Computed values

DFT-PBEsol run on the 180° domain wall on (31-40) in wurtzite CuI, an IDB* with a kink every 3½ cells, whose step moves those kinks (remark: not checked against measurements) finished: change in polarization across the wall = 53.7 μC/cm²